Computed values

BiGe₅La₈ (No. 82), neutral vacant germanium site (site 1 of 2), 28-atom cell, from the pure elements
functional: LDA
remark: doubtful: it includes the strain energy of another functional's geometry
formation energy: 2.81 eV

BiSb₅Se₆Te₃ (No. 1), neutral antisite antimony on the tellurium sublattice (next to 2 Bi and 4 Sb), 30-atom cell, from the pure elements
functional: HSE06+D3(BJ)
remark: doubtful: it includes the strain energy of another functional's geometry
formation energy: 1.18 eV

Y8C4Bi (C2/m), neutral C vacancy (site 2 of 2), 26-atom cell, from the pure elements
functional: MACE-MPA-0 (machine-learned potential)
formation energy: 1.19 eV

Ga2SSe2 (I41md), neutral S vacancy, 30-atom cell, from the pure elements
functional: LDA
remark: doubtful: it includes the strain energy of another functional's geometry
formation energy: 2.51 eV

N₄Ta₂Zn (No. 227), neutral vacant nitrogen site, 28-atom cell, from the pure elements
functional: MACE-MPA-0 (machine-learned potential)
formation energy: 2.49 eV

Ca₅Ga₂Mg (No. 69), neutral vacant magnesium site, 32-atom cell, from the pure elements
functional: r2SCAN+rVV10+SOC
formation energy: 0.49 eV

CdPb₃Te₄ (No. 166), neutral antisite cadmium on the tellurium sublattice (next to 3 Cd and 3 Pb), 32-atom cell, from the pure elements
functional: HSE
remark: doubtful: it includes the strain energy of another functional's geometry
formation energy: 2.25 eV

CdHgSe₂ (No. 122), neutral vacant mercury site, 32-atom cell, from the pure elements
functional: r²SCAN
formation energy: 2.52 eV

Hf₃Mn₂Zr (No. 123), neutral vacant hafnium site (4-fold site), 24-atom cell, from the pure elements
functional: MACE-MPA-0 (machine-learned potential)
formation energy: 3.02 eV

Mo₁₄TaW (No. 123), neutral vacant molybdenum site (site 1 of 5), 32-atom cell, from the pure elements
functional: HSE
remark: doubtful: it includes the strain energy of another functional's geometry
formation energy: 4.27 eV

I₆LaNa₂Tl (No. 146), neutral vacant sodium site (site 2 of 2), 30-atom cell, from the pure elements
functional: LDA
remark: doubtful: it includes the strain energy of another functional's geometry
formation energy: 3.39 eV

MoPt₃ (No. 123), neutral vacant platinum site (next to 12 Pt), 36-atom cell, Mo-rich
functional: PET-MAD-S 1.6 (machine-learned potential)
formation energy: 1.21 eV

Ag₂Au₃ (No. 83), neutral vacant gold site (next to 4 Ag and 8 Au), 30-atom cell, Au-rich
functional: r²SCAN
formation energy: 0.67 eV

Na5H4F (R-3m), neutral Na interstitial, 30-atom cell, from the pure elements
functional: GGA-PBEsol
formation energy: 3.07 eV

As₃GaIn₂ (No. 4), neutral antisite gallium on the indium sublattice (site 1 of 2), 24-atom cell, from the pure elements
functional: r²SCAN
formation energy: 0.02 eV

Ge₃Sn₂ (No. 80), neutral vacant tin site, 30-atom cell, Sn-rich
functional: GGA-PBEsol
formation energy: 1.90 eV

BeS₄Te₃Zn₆ (No. 8), neutral vacant tellurium site (next to 2 Be and 2 Zn), 28-atom cell, from the pure elements
functional: HSE
remark: doubtful: it includes the strain energy of another functional's geometry
formation energy: 3.36 eV

AsCo₂Sc₅ (No. 69), neutral vacant scandium site (9-fold site), 32-atom cell, from the pure elements
functional: r²SCAN
formation energy: 1.50 eV

Ag₄CuIn (No. 123), neutral vacant silver site (12-fold site), 24-atom cell, from the pure elements
functional: PET-OMAD-S (machine-learned potential)
formation energy: 0.63 eV

Pd3Ni (P4/mmm), neutral Ni-on-Pd antisite (next to 4 Ni and 8 Pd), 32-atom cell, Pd-rich
functional: r²SCAN
formation energy: 0.27 eV

PdY₃Zn₂ (No. 123), neutral vacant zinc site, 24-atom cell, from the pure elements
functional: r²SCAN
formation energy: 1.50 eV

BNTi₂ (No. 63), neutral vacant nitrogen site, 32-atom cell, from the pure elements
functional: N12
remark: doubtful: it includes the strain energy of another functional's geometry
formation energy: 3.16 eV

InSiTe₃, neutral vacant indium site in a sheet, 30-atom cell, from the pure elements
functional: SCAN+rVV10
remark: doubtful: it includes the strain energy of another functional's geometry
formation energy: 3.15 eV

GaInN₄Sc₂ (No. 47), neutral vacant indium site, 32-atom cell, from the pure elements
functional: MACE-MPA-0 (machine-learned potential)
formation energy: 1.76 eV

Ge₇Si₂Sn₃ (No. 5), neutral vacant tin site (next to 2 Ge and 2 Sn), 36-atom cell, from the pure elements
functional: SevenNet-0 (machine-learned potential)
formation energy: 0.57 eV

rock salt scandium nitride, neutral vacant scandium site, 32-atom cell, Sc-rich
functional: MACE-MPA-0 (machine-learned potential)
formation energy: 8.49 eV

PdIn2 (I4/mcm), neutral N interstitial, 24-atom cell, In-rich
functional: MS1
remark: doubtful: it includes the strain energy of another functional's geometry
formation energy: 1.66 eV

Al₃As₂InP₂ (No. 156), neutral vacant arsenic site (next to 3 Al and 1 In), 72-atom cell, from the pure elements
functional: GGA-PBEsol
remark: doubtful
formation energy: 3.56 eV

La2Pd3AuP4 (P-4m2), neutral P-on-Pd antisite (4-fold site), 40-atom cell, from the pure elements
functional: GGA-PBEsol
formation energy: 2.15 eV

Al₃CeNi₂ (No. 191), neutral vacant cerium site, 36-atom cell, from the pure elements
functional: r²SCAN
formation energy: 4.93 eV

Al₆As₅P (No. 21), neutral vacant aluminum site (next to 4 As), 48-atom cell, from the pure elements
functional: GGA-PBEsol
remark: doubtful
formation energy: 4.14 eV

AlLa₃O (No. 221), neutral antisite aluminum on the lanthanum sublattice, 40-atom cell, from the pure elements
functional: BEEF-vdW
remark: doubtful
formation energy: 1.80 eV